- CsZnInTe3 (No. 31): DFT (r2SCAN) V/N 38.3 A^3/atom
- LiNi2Sn3 (No. 187): DFT (r2SCAN) V/N 18.5 A^3/atom
- TaH2 (No. 164): DFT (r2SCAN) V/N 7.7 A^3/atom
- K2HfO3 (No. 63): DFT (r2SCAN) V/N 17.7 A^3/atom